Task: estimate the PBE result for the (0001) surface of Li2MgPb [P63/mmc] (17.3 Å film) (remark: doubtful: the k-mesh, or the interpolation on it, may be too coarse).
Answer: electron work function 2.83 eV

Q: What does PBEsol give for orthorhombic MgZn4S3O2 [Imm2, orthorhombic]?
A: The bulk elastic modulus is 92 GPa.

Q: What does r2SCAN+rVV10 give for a P_S center (site 1 of 3) in trigonal Hf2S3Se [P3m1, trigonal] (1 in 12)?
A: The calculated largest energy gap near the Fermi level is 0.552 eV and the calculated highest occupied to lowest unoccupied eigenvalue gap is 0.000 eV.

Task: estimate the r2SCAN result for a rhombohedral Hf2CN(11-20) slab [R-3m, rhombohedral] (8.0 Å film).
Answer: density of electronic states g(E) within roughly 0.2 eV on either side of the Fermi level 0.253 states/eV per atom

Q: What does PBE give for Li4AlGa3O8 [C2]?
A: The ΔEf is -2.20 eV/atom.

Q: What does PBEsol give for cubic Sc4Pd3PtSb4 [P-43m, cubic]?
A: The crystallographic density Dx is 7.855 g/cm3, the nearest-neighbor distance averaged over all atoms is 2.721 angstrom, the unit-cell parameter a is 6.297 angstrom, the mean separation ⟨d⟩ between palladium and its 8 closest neighbors is 2.726 angstrom and the mean separation ⟨d⟩ between platinum and its 8 closest neighbors is 2.729 angstrom.

Q: What does PBE+D3(BJ) give for As substituting for C in 3C-SiC [F-43m] (1 in 27)?
A: The calculated largest energy gap near the Fermi level is 1.116 eV and the calculated highest occupied to lowest unoccupied eigenvalue gap is 0.000 eV.
Experimentally, undoped SiC (3C, F-43m) has a band gap of 2.36 eV (298 K).

Q: What does MACE-MPA-0 (machine-learned potential) give for a neutral Al vacancy in B2 IrAl [Pm-3m] (64-atom cell, Al-rich)?
A: The formation energy is 2.42 eV.

Q: What does PBEsol give for a monoclinic TaVO5(010) slab [P21/m, monoclinic] (5.6 Å film)?
A: The electron affinity χ is 4.87 eV.

Task: estimate the PET-OMAD-S (machine-learned potential) result for rhombohedral ZrTaC2 [R-3m, rhombohedral].
Answer: ΔEf -0.89 eV/atom

Q: What does PET-MAD-S 1.6 (machine-learned potential) give for a neutral Se_S center (site 2 of 2) in rhombohedral Zn2SSe [R3m, rhombohedral] (32-atom cell, from the pure elements)?
A: The formation energy is 0.29 eV.

Q: What does PBE+rVV10L give for a MnP-type platinum silicide(010) slab (3.6 Å film) (remark: doubtful: it includes the strain energy of another functional's geometry)?
A: The γ_surf is 1.36 J/m^2.